Crystal  Space group  Functional  Result
AuMnZr2  #123  r2SCAN  EFG V_zz (Zr) -0.30 ×10²¹ V/m²; electric field gradient asymmetry η at the zirconium nucleus 0.00; Zr quadrupolar coupling magnitude 1.30 MHz; highest nuclear quadrupole resonance frequency of zirconium 0.389 MHz; EFG V_zz (Mn) -1.01 ×10²¹ V/m²; electric field gradient asymmetry η at the manganese nucleus 0.00
AsCoTa2  #11  r2SCAN  magnetic moment per atom 0.18 μB per atom
Sc3RuZn8  P3m1  r2SCAN  scandium 3d density of states at the Fermi energy per eV per scandium atom 0.99; ruthenium 4d density of states at the Fermi energy per eV per ruthenium atom 1.18; zinc 3d density of states at the Fermi energy per eV per zinc atom 0.014
Au2Ca2Sb  #71  r²SCAN+rVV10  incompressibility 63 GPa